DFT results

H-passivated Si(001)-(2×1) with nonrebonded SB step edges, reaction SiH4(g) + H* → SiH3* + H2(g) (exchange with a surface group; the molecule's Si atom gives one of its own H atoms to the leaving group, and takes the surface's) at a surface Si atom at a step's edge, 4.73 nm² cell
functional: transition-state theory on HSE06-D3(BJ)//r²SCAN+rVV10
remark: not checked against measurements; a lower path may exist
log₁₀ of the rate of crossing the barrier from the gas, per free site, in s⁻¹, at p = 1 Torr and T = 400 °C: -10.2
log₁₀ of the rate of crossing the barrier from the gas, per free site, in s⁻¹, at p = 1 Torr and T = 600 °C: -6.5
log₁₀ of the rate of crossing the barrier from the gas, per free site, in s⁻¹, at p = 1 Torr and T = 800 °C: -4.1
log₁₀ of the rate of crossing the barrier from the gas, per free site, in s⁻¹, at p = 1 Torr and T = 1000 °C: -2.5
log10 of the rate coefficient in s⁻¹ for crossing the barrier out of the adsorbed state at 400 °C: -3.6
log10 of the rate coefficient in s⁻¹ for crossing the barrier out of the adsorbed state at 600 °C: 0.4

hydroxylated α-cristobalite SiO<sub>2</sub>(101) (4.9 OH/nm², single silanols), etch step (*O)2(*S)SiF + H2O(g) → (*O)2SiF(OH) + *SH (H2O breaking the Si-S back bond; S in place of one of the site's O neighbours), 1.63 nm² cell
functional: transition-state theory on RPBE//r²SCAN+rVV10
remark: r2SCAN+rVV10 missed its lab check on barriers
base-10 logarithm of the reaction rate in s⁻¹ per unoccupied site, starting from the gaseous reactant at 1 Torr and 25 °C: -25.2
base-10 logarithm of the reaction rate in s⁻¹ per unoccupied site, starting from the gaseous reactant at 1 Torr and 250 °C: -13.6
base-10 logarithm of the reaction rate in s⁻¹ per unoccupied site, starting from the gaseous reactant at 1 Torr and 600 °C: -7.3
common logarithm of the rate coefficient in s⁻¹ for crossing the barrier from the adsorbed state at 25 °C: -18.5
common logarithm of the rate coefficient in s⁻¹ for crossing the barrier from the adsorbed state at 250 °C: -5.3

H/Si(001)-(2×1), H-covered everywhere but the reaction site, reaction Si2H6(g) → Si2H5* + H* (dissociative adsorption; Si2H5 goes to the Ge atom and H to the Si atom) at the two atoms of one dimer (bare Si and bare Ge), 2.36 nm² cell
functional: transition-state theory on RPBE//r²SCAN+rVV10
remark: r2SCAN+rVV10 missed its lab check on barriers
log₁₀ of the rate of crossing the barrier from the gas, per free site, in s⁻¹, at p = 1 Torr and T = 400 °C: -1.8
log₁₀ of the rate of crossing the barrier from the gas, per free site, in s⁻¹, at p = 1 Torr and T = 600 °C: -0.9
log₁₀ of the rate of crossing the barrier from the gas, per free site, in s⁻¹, at p = 1 Torr and T = 800 °C: -0.4
log₁₀ of the rate of crossing the barrier from the gas, per free site, in s⁻¹, at p = 1 Torr and T = 1000 °C: 0.1

unpassivated β-Si<sub>3</sub>N<sub>4</sub> (0001) surface, etch step CF3I(g) → CF2 (on 1 N) + F (on 1 Si) + I (on 1 Si) (CF3I breaking its C-I bond), 1.50 nm² cell
functional: transition-state theory on RPBE//r²SCAN+rVV10
remark: not checked against measurements; the surface is metastable, as it has a lower form
base-10 logarithm of the reaction rate in s⁻¹ per unoccupied site, starting from the gaseous reactant at 1 Torr and 250 °C: -9.8
base-10 logarithm of the reaction rate in s⁻¹ per unoccupied site, starting from the gaseous reactant at 1 Torr and 600 °C: -5.1
common logarithm of the rate coefficient in s⁻¹ for crossing the barrier from the adsorbed state at 25 °C: -12.5
common logarithm of the rate coefficient in s⁻¹ for crossing the barrier from the adsorbed state at 250 °C: -1.5
common logarithm of the rate coefficient in s⁻¹ for crossing the barrier from the adsorbed state at 600 °C: 4.3

Si(001)-(2×1):H with one C atom in the nearest like top-layer position not directly bonded to the reaction site, which is itself not part of the H coverage, reaction Si2H6(g) → SiH3* + SiH3* (dissociative adsorption) at the two atoms of one dimer (bare Si and bare Si), 2.36 nm² cell
functional: transition-state theory on HSE06-D3(BJ)//r²SCAN+rVV10 with a CCSD(T) cluster correction
remark: r2SCAN+rVV10 missed its lab check on barriers
log₁₀ of the rate of crossing the barrier from the gas, per free site, in s⁻¹, at p = 1 Torr and T = 400 °C: 0.2
log₁₀ of the rate of crossing the barrier from the gas, per free site, in s⁻¹, at p = 1 Torr and T = 600 °C: 0.6
log₁₀ of the rate of crossing the barrier from the gas, per free site, in s⁻¹, at p = 1 Torr and T = 800 °C: 0.8
log₁₀ of the rate of crossing the barrier from the gas, per free site, in s⁻¹, at p = 1 Torr and T = 1000 °C: 1.1
log10 of the rate coefficient in s⁻¹ for crossing the barrier out of the adsorbed state at 400 °C: 8.8
log10 of the rate coefficient in s⁻¹ for crossing the barrier out of the adsorbed state at 600 °C: 9.6

clean Ge(001)-2×1, reaction GeH4(g) → GeH3* + H* (dissociative adsorption) at the two atoms of one dimer (bare Ge and bare Ge), 2.56 nm² cell
functional: transition-state theory on HSE06-D3(BJ)//r²SCAN+rVV10
remark: r2SCAN+rVV10 missed its lab check on barriers
log₁₀ of the rate of crossing the barrier from the gas, per free site, in s⁻¹, at p = 1 Torr and T = 300 °C: 0.8
log₁₀ of the rate of crossing the barrier from the gas, per free site, in s⁻¹, at p = 1 Torr and T = 400 °C: 1.2
log₁₀ of the rate of crossing the barrier from the gas, per free site, in s⁻¹, at p = 1 Torr and T = 500 °C: 1.5
log10 of the rate coefficient in s⁻¹ for crossing the barrier out of the adsorbed state at 300 °C: 6.4
log10 of the rate coefficient in s⁻¹ for crossing the barrier out of the adsorbed state at 400 °C: 7.3
log10 of the rate coefficient in s⁻¹ for crossing the barrier out of the adsorbed state at 500 °C: 7.9